DFT results

- tetragonal Ta$_{4}$PtC$_{4}$ (I4/m): PBEsol E$_{f}$ -0.42 eV atom⁻¹
- orthorhombic CsNaF$_{2}$ (Pnma), (102) slab: r²SCAN+rVV10 surface formation energy 0.38 J/m2